First-principles data

Crystal, Symmetry, System, Method, Remark, E − E(most stable step site) [eV]
Mo, "Im-3m, no. 229", "atomic nitrogen adsorbed on the (110) surface, step-bound N with N–Mo bonds to 2 terrace and 1 step-base atoms, N–N spacing 8.1 Å along the step, steps running along [1-11] between 11.5 Å terraces on non-reconstructed vicinal (5 4 -1)", DFT-PBEsol, not checked against measurements; on a coarse k-mesh; may be a saddle, 0.27
Rh, Fm-3m, "adsorbed atomic O on the (111) surface, unreconstructed, with the B step (close-packed, with a triangular microfacet), on the vicinal (332) surface with terraces 12.3 Å wide, one O per 8.0 Å of step, with O at the step, bonded to 1 Rh of the step's edge", DFT-PBEsol, not checked against measurements; on a coarse k-mesh; may be a saddle, 1.13
Pt, "Fm-3m, no. 225", "atomic oxygen adsorbed on the (111) surface, O in an hcp site at the close-packed B-type step (triangular microfacet) of unreconstructed vicinal (332), coordinated to 1 step-edge Pt and 2 terrace Pt, terrace width 12.8 Å, one O per 8.3 Å of step", DFT-PBEsol, not checked against measurements; on a coarse k-mesh; may be a saddle, 0.46